When MgCdHg₃O₅ (space group Cm) is calculated with vdW-DF-C09 (remark: doubtful: it includes the strain energy of another functional's geometry), the excess enthalpy over a mechanical mixture of I4/m MgCd₄O₅ and I4/m MgHg₄O₅ is -6.815 meV/atom.